Calculated properties

Task: estimate the PBE0-D3(BJ)/SMD//B3LYP-D4 with no outer waters result for the aqueous conversion of [Sn(C6H4O2)(H2O)2] (distorted seesaw, singlet, ligand bound by 2 phenolic O) to [Sn(C6H4O2)(H2O)] (trigonal pyramidal, singlet, ligand bound by 2 phenolic O) (balanced by liquid water; ligand, in any protonation state: catecholate) (remark: not checked against measurements).
Answer: standard Gibbs energy change at 25 °C -6.8 kJ/mol

Q: What does TASK give for substitutional nitrogen (N_O) with additional hydrogen near the a-Al2O3/a-InGaZnO4 heterointerface (2.5 Å into the amorphous InGaZnO4 from interface 1) (remark: one site in one model; shallow levels aren't counted; the passivant doesn't stay bonded at the defect; includes a wider rearrangement of the stack)?
A: The stable charge with the Fermi level at the VBM of amorphous InGaZnO4 is 4 e and the stable charge with the Fermi level at the CBM of amorphous InGaZnO4 is 0.00 e.